Computed values

* gaseous SiF3(NCO), name: trifluoro(isocyanato)silane: G0W0@ωB97X-D3(BJ)//ωB97X-D3(BJ) (remark: not checked against measurements) binding energy of occupied level 9, counted from the highest, with levels of like energy grouped 21.9 eV, binding energy of occupied level 10, counted from the highest, with levels of like energy grouped 30.2 eV, binding energy of occupied level 11, counted from the highest, with levels of like energy grouped 35.2 eV, binding energy of occupied level 12, counted from the highest, with levels of like energy grouped 38.3 eV, binding energy of occupied level 13, counted from the highest, with levels of like energy grouped 39.2 eV
* gaseous BF2(OH), name: difluoro(hydroxy)borane: G0W0@ωB97X-D3(BJ)//ωB97X-D3(BJ) (remark: not checked against measurements) binding energy of occupied level 9, counted from the highest, with levels of like energy grouped 20.9 eV, binding energy of occupied level 10, counted from the highest, with levels of like energy grouped 33.5 eV, binding energy of occupied level 11, counted from the highest, with levels of like energy grouped 38.1 eV, binding energy of occupied level 12, counted from the highest, with levels of like energy grouped 38.9 eV